We ran DD-RSH-CAM on Ge on Al's site in GaAlSb2 (P-4m2) (an ordered alloy) (remark: this method missed its lab check) and found that its upper limit of the stable charge-state range is 1 e and its lowest stable net charge is 0.00 e. We ran HSE06 on r²SCAN geometries on an O atom (bonded to 1 Ga and 2 Zn; 2.78 Å from the defect) at an O vacancy holding two H (charge 0; as two H on metals; the missing O was bonded to 4 Zn; nearest metals Zn at 2.0 Å, Zn at 2.1 Å, Zn at 2.4 Å, Zn at 2.8 Å and Zn at 2.9 Å) in amorphous gallium-zinc oxide (1:5 Ga:Zn) (remark: such values missed their lab check; a learned potential made the glass; includes a lasting rearrangement of the glass; the sign means little, as η is near 1) and found that its oxygen-17 quadrupolar coupling C_Q is -5.17 MHz. We ran r²SCAN on an In atom (bonded to 6 O; 2.80 Å from the defect) at an O vacancy holding two H (charge +2; as one H on metal and a hydroxyl; the missing O was bonded to 1 In and 2 Ga; nearest metals Ga at 1.9 Å, In at 2.1 Å, Ga at 2.5 Å, In at 3.1 Å and Ga at 3.5 Å) in non-crystalline In–Ga–Zn oxide with [In]:[Ga]:[Zn] = 2:3:1 (remark: not checked against measurements; a learned potential made the glass; without the cell's charged background, about 0.2 eV higher per unit of positive charge; with the core hole its sign may differ) and found that its initial-state In 1s binding energy relative to the average for indium in the defect-free film is 0.34 eV and its In 1s binding energy shift without final-state effects, relative to the same atom in the absence of the defect is 0.44 eV. When Al on Ga's site next to Mg on Ga's site in β-Ga2O3 (C2/m) (charge +1, spin 1, on the Ga site with 6 O at a mean 2.00 Å and the Ga site with 6 O at a mean 2.00 Å, about C1 symmetry, nucleus: O with 2 Ga at 1.86 to 1.87 Å and 1 Al at 1.88 Å, 5.12 Å from the atom with the most spin) is calculated with r²SCAN on HSE06 geometries (remark: in a test radical the isotropic part was over 25% off the all-electron value), the isotropic ¹⁷O hyperfine constant A<sub>iso</sub> is -7.18 MHz and the ¹⁷O dipolar hyperfine coupling T (A∥ = a<sub>iso</sub> + 2T) is -7.19 MHz.